First-principles data

[PBEsol on HSE06 geometries] SiO2 on Si3N4, Si dangling bond (backed by three N) with P in place of the Si (charge 0; 2.1 Å into the amorphous Si3N4 from the interface; nearest its centre are P at 0.0 Å, N at 1.7 Å and N at 1.7 Å) in a stack (remark: atoms' shifts narrowly missed their lab check; one small model of the interface): defect-induced initial-state ΔEB(N 1s) for one atom at a distance of 3.6 Å from the defect center = 0.02 eV
[DFT (PBEsol)] P substituting for Si at the Σ3 (112)[1-10] symmetric tilt grain boundary of fluorite CoSi2, 0.96 solute atoms per nm² (remark: not checked against measurements; the solute's site lies off the boundary plane): segregation energy from the same sort of site in bulk CoSi2 (negative if bound) at the most stable site = -0.05 eV
[RPBE//rev-vdW-DF2] dissociation of adsorbed AlI3 into adsorbed AlI2 and I on PF3-precovered Al/Rh-terminated RhAl(110) (3.0 PF3/nm²), 1.01 nm² cell (remark: the layer rearranges into a higher form than its reference, and a lower one may exist; no saddle, as the path falls straight to the products): barrier along the proposed path, relative to the gas-phase reactant = -0.35 eV
[r2SCAN meta-GGA] Ti in place of Al at the RuAl(110) / 3C-SiC(111) (Si-terminated) coincidence interface, substituting for Al 1.2 Å from the interface plane, one solute atom per 1.64 nm², matched at 13:20 surface cells, rotated by 16.1°, SiC strained by 0.8% and -1.3% (remark: not checked against measurements; an idealized interface, with no sites tried inside the SiC; the host has moments that may be an artifact): segregation energy E_seg (zero: solute substituting in bulk RuAl, negative: bound) = -0.04 eV
[r2SCAN+rVV10] AlN(0001) with three F for every four top Al atoms, after adsorption of 6.0 HF per nm², 1.00 nm² cell (remark: a rebuilt layer, which a real surface needn't reach; the polar slab has an unscreened field): number of broken back bonds per cell = 10
[optB88-vdW//rev-vdW-DF2] elementary step Rh(cyclo[CCHCHCHCH])(COD)* → Rh(COD)* + cyclo[CCHCHCHCH]* over Rh(100), cod: 1,5-cyclooctadiene (remark: this method puts whole depositions too far uphill; an adsorbate's ring lies on the surface, and has nearly left its metal): ΔEr (each adsorbed species calculated separately) = 0.45 eV
[CCSD(T)//ωB97X-D3(BJ)] vapor-phase exchange reaction of RuF5 with SiH3N(CH3)2 yielding Ru(N(CH3)2)F4 and SiH3F (remark: not checked against measurements): H(products) − H(reactants) at 298 K = -260.6 kJ/mol
[HSE06 on r2SCAN+rVV10 geometries] wurtzite GaN alloyed with Nd at 25% of the cation sites, stress-free, one quasi-random Ga36Nd12N48 cell, lowest unconstrained path found for polarization reversal in 48 formula units (remark: not checked against measurements; the saddle is unconfirmed): ferroelectric switching barrier = 62.4 meV per formula unit
[HSE06 on r2SCAN+rVV10 geometries] layered hexagonal (held flat) AlN with Mg on 16.7% of the cation sites and Ti on 16.7% of the cation sites, clamped to the wurtzite phase's (0001) plane at +1% biaxial strain, one quasi-random Al32Mg8Ti8N48 cell (remark: not checked against measurements): ΔE vs. wurtzite film = 186.7 meV per formula unit
[RPBE//rev-vdW-DF2] cleavage of MoOCl4* into MoCl4* + O* on a Mo3Si(110) slab terminated by Si and pre-covered by 5.9 CH3 per nm², 1.35 nm² cell (remark: the layer rearranges into a higher form than its reference, and a lower one may exist; the reactant is unbound in this method, so this means little): activation energy from the adsorbed reactant = 0.99 eV
[r2SCAN+rVV10] hydroxylated α-Al2O3(0001), with 15.3 bridging OH per nm², after replacing 10.2 OH per nm² by Br, 1.37 nm² cell (remark: a rebuilt layer, which a real surface needn't reach): number of broken back bonds per cell = 13
[r2SCAN+rVV10] amorphous InGaZnO4, reaction In-O + H2S → In-SH + H-O of one molecule with one In-O bond, at one 2.19 Å bond picked as typical, with the attacked In bonded to 6 O, and the leaving O to 4 In at angles of 108°, 112° and 139° to the bond (remark: this method missed its lab check on reaction energies; a learned potential made the glass; other bonds change too; the search is unsure in glasses with a metal; the attacked bond doesn't fully break): change in Gibbs free energy on reaction at 1 bar per gaseous species and 25 °C = 2.78 eV, change in Gibbs free energy on reaction at 1 bar per gaseous species and 400 °C = 3.45 eV, change in Gibbs free energy on reaction at 1 bar per gaseous species and 900 °C = 4.30 eV
[r2SCAN on HSE06 geometries] diamond cubic silicon (Fd-3m, cubic), Cr interstitial complexed with substitutional Ga, charge +1, spin 2, about Cs symmetry, nucleus: Si with 3 Si at 2.35 to 2.38 Å, 1 Ga at 2.53 Å and 1 Cr at 2.66 Å, 2.66 Å from the atom with the most spin, mean of 2 alike: Voronoi spin population of the atom = 0.011 electrons
[r2SCAN+rVV10] F-terminated β-Ga2O3(010) (11.6 F/nm²), ligand transfer F* + SiH4 → H* + SiH3F, which hands H to a top Ga atom (originally bonded to 3 F and 2 O), 1.37 nm² cell (remark: the surface is metastable, as it has a lower form): zero-point energy correction to the activation barrier, relative to the adsorbed state = 0.00 eV, ΔZPE of the transition state relative to the separated reactants = 0.07 eV, ΔZPE_ads (before reaction) = 0.07 eV, zero-point energy correction to the reaction energy, from separated reactants to separated products = 0.04 eV
[optB88-vdW on rev-vdW-DF2 geometries] bare rutile GeO2(110), ordered monolayer of the amine C18H39N (R-NH2 → RNH2*, R = octadecyl), 4.2 molecules per nm², 3 per cell (remark: not checked against measurements; sensitive to the slab's thickness; not every molecule is bonded to the surface): energy change per molecule on reaction of the gas with the uncoated surface (negative if energy is released) = -3.47 eV
[r2SCAN+rVV10] hydroxylated monoclinic HfO2(-111), with 2.3 terminal OH and 2.3 bridging OH per nm², reaction O-H* + NiCp2 → O-Ni(C5H5)* + CpH (first ligand exchange), 1.31 nm² cell (remark: the saddle may be that of another motion): zero-point correction to the reaction barrier measured from an intermediate state = -0.17 eV, ZPE(TS) − ZPE(separated reactants) = -0.02 eV
[PBEsol ΔSCF on r2SCAN+rVV10 geometries] bare (0001)-oriented titanium surface, C atom (in C6H12NSi2; bonded to H and Si, and to 3 Ti of the surface; one of 3 alike) of reacted SiMe3(NHSiMe3) (split into C6H12NSi2 (on Ti) and 7 × H (on Ti)), coverage 0.84 per nm² (remark: not checked against measurements; other products may be lower): core-level C 1s binding-energy shift (relative to C bonded to 3 H and Si in gaseous SiMe3(NHSiMe3), after adding the adsorbate-free surface's work function) = -2.58 eV
[r2SCAN+rVV10] an adatom of Ca on free-standing monolayer 2H-WS2 (remark: a shallow level, mostly set by the cell's size; depends on the cell's size; such values missed their lab check): trap level Et − Ev (+/0) = 1.50 eV, trap depth Ec − Et (+/0) = 0.47 eV, charge-state transition energy E(+1/0) on the absolute vacuum scale = -4.45 eV
[LAK on r2SCAN geometries] non-crystalline Ga-Zn oxide of metal composition Ga:Zn = 1:1, Zn atom (bonded to 4 O; 2.36 Å from the defect) at interstitial H (charge -1; as a hydroxyl; nearest metals Zn at 2.4 Å, Zn at 2.4 Å, Zn at 2.6 Å, Zn at 2.7 Å and Zn at 3.2 Å) (remark: such values missed their lab check; a learned potential made the glass; metals trap two of the electrons; includes a lasting rearrangement of the glass): C_Q (e²qQ/h) of ⁶⁷Zn = 40.0 MHz
[r2SCAN+rVV10 with HSE06 band edges] cubic aluminum antimonide (F-43m, cubic), Nb-for-Al substitution (remark: a charge may not be stable; a further charge may be stable): lowest stable net charge = -2 e
[RPBE ΔSCF on r2SCAN+rVV10 geometries] clean TiN(100) surface, C atom (in C4H12NSi; bonded to 3 H and C; one of 2 alike) of the adsorbed product of the step SiH2(NEt2)2 → SiH2(NEt2)* + NEt2*, coverage 0.86 per nm² (remark: not checked against measurements; the program warned about the relaxation's electronic state; the product may have lower forms; the hole is probably overscreened in this small cell): core-level C 1s binding-energy shift (relative to C bonded to 3 H and C in gaseous SiH2(NEt2)2, after adding the adsorbate-free surface's work function) = -1.39 eV
[PBEsol on HSE06 geometries] cubic yttria (Ia-3, cubic), Si-for-Y substitution complexed with a Ca-for-Y substitution, charge -1, spin 1/2, on the Y site with 6 O at a mean 2.28 Å and the Y site with 6 O at a mean 2.28 Å, about C1 symmetry, nucleus: Ca with 6 O at 2.27 to 2.71 Å, part of the defect, 6.62 Å from the atom with the most spin (remark: this charge is never the stable one): ⁴³Ca quadrupolar coupling constant CQ = 3.80 MHz, Voronoi spin population of the atom = 0.001 electrons
[r2SCAN+rVV10//rev-vdW-DF2] the reaction PO* → O* + P* on Pt(111) (remark: not checked against measurements): ΔEr (each adsorbed species calculated separately) = 1.00 eV
[r2SCAN meta-GGA] ZrO2:(Sc,W) in the polar Pca2₁ phase, on 12.5% and 6.25% of cation sites respectively, stress-free, one quasi-random Zr26Sc4W2O64 cell, uniform polarization reversal with the polar and spacer layers swapping roles (remark: not checked against measurements; another path to the same state is lower): ferroelectric switching barrier = 38.7 meV per formula unit
[HSE06 hybrid DFT] baddeleyite (zirconium dioxide), Nb-for-Zr substitution complexed with a Cl-for-O substitution, charge 0, spin 1, on the O site with 3 Zr at a mean 2.09 Å, about C1 symmetry, nucleus: Nb with 6 O at 2.11 to 2.24 Å and 1 Cl at 2.36 Å, part of the defect and with the most spin (remark: not checked against measurements): ⁹³Nb quadrupole coupling constant e²Qq/h = 44.4 MHz, asymmetry parameter of the electric-field-gradient (EFG) tensor = 0.49
[HISS] interstitial oxygen near the interface between amorphous Al2O3 and the underlying amorphous SiO2, 0.9 Å into the amorphous Al2O3 from interface 2, bonded to 4 Al at charge +2, bonded to 4 Al at charge -2, Fermi level at the VBM of amorphous Al2O3, against O2 molecules (remark: one site in one model; the defect moves or rebonds away from this site; a charge may be bound only by the small cell; not checked against measurements): formation energy for a defect charge of -1 = 3.48 eV
[HSE06 hybrid DFT] zinc blende gallium(III) phosphide, Ru interstitial, in the lowest form on its migration path (remark: not checked against measurements): relaxation volume ΔV_rel of the 0 charge state = 8.3 Å3
[HSE06 on r2SCAN geometries] amorphous In-Ga-Zn oxide (In:Ga:Zn = 1:3:2), O atom (of a hydroxyl; neighbours Zn at 2.06 Å (which has 4 O), Ga at 2.07 Å (6 O), In at 2.50 Å (4 O); H at 0.971 Å; 0.97 Å from the defect) at interstitial H (charge -1; as a hydroxyl; nearest metals Ga at 2.4 Å, Zn at 2.5 Å, In at 2.6 Å, Zn at 2.8 Å and Zn at 2.8 Å) (remark: such values missed their lab check; a learned potential made the glass; metals trap two of the electrons, and in HSE06 such forms are almost never as stable as charge +1): ¹⁷O quadrupolar coupling constant C_Q = -6.12 MHz, EFG tensor asymmetry = 0.60
[harmonic transition-state theory on r2SCAN+rVV10//rev-vdW-DF2] the reaction Al(C2H5)3* → Al(C2H5)2* + C2H5* on Al-terminated RuAl(100) precovered with 1.9 dmbd per nm², 1.61 nm² cell, dmbd: 2,3-dimethylbutadiene (remark: the same calculation in rev-vdW-DF2 missed its lab check on clean surfaces' barriers; the layer rearranges into a higher form than its reference, and a lower one may exist; may be too fast, as any rise to the separated fragments isn't counted): log10(k1/s⁻¹), forward step, T = 200 °C = -3.9, log10(k1/s⁻¹), forward step, T = 300 °C = -0.8, log10(k1/s⁻¹), forward step, T = 400 °C = 1.4, decadic logarithm of the reactive sticking coefficient at 300 °C in the absence of blocking by the layer = -11.7
[rev-vdW-DF2//r2SCAN+rVV10] initially bare GaN(10-10), after adsorbing 6.1 HBr per nm², reaction HBr(g) → HBr(surface, split or whole), 0.99 nm² cell (remark: not checked against measurements): cumulative average reaction energy up to this coverage, starting from zero = -2.73 eV, average ΔE of reaction over the coverage range from 4.1 per nm² to the present coverage = -2.00 eV
[r2SCAN meta-GGA] non-crystalline In-Ga oxide of metal composition In:Ga = 1:2, Ga atom (bonded to 4 O; 3.59 Å from the defect) at an O vacancy holding two H (charge +2; as one H on metal and a hydroxyl; the missing O was bonded to 1 In and 2 Ga; nearest metals Ga at 1.9 Å, In at 2.2 Å, Ga at 2.5 Å, Ga at 2.8 Å and Ga at 3.6 Å) (remark: such values missed their lab check; a learned potential made the glass; the sign means little, as η is near 1): ⁷¹Ga quadrupole coupling C_Q (eQV_zz/h) = -15.6 MHz, EFG tensor asymmetry = 0.94
[r2SCAN meta-GGA] cubic purple gold (Fm-3m, cubic), B interstitial, another low site, B next to 1 Au and 4 Al, 1.40 Å from the nearest ideal Au site (remark: rough, from a coarse k-mesh): defect relaxation volume = 11.0 Å3